Simulation summary

Compound	Case	Method	Result
rhombohedral potassium niobate	at a pressure of 4 GPa	HSE06@PBE	theoretical band-gap energy 3.85 eV
rocksalt niobium carbide	-	r2SCAN	DOS within ~0.2 eV of E_F 0.354 states/eV per atom; average electron speed at the Fermi level 8.416 10⁵ m/s; polarization-averaged intraband plasma energy 7.657 eV; ρ_0λ averaged over transport directions 7.162 10⁻¹⁶ Ω m²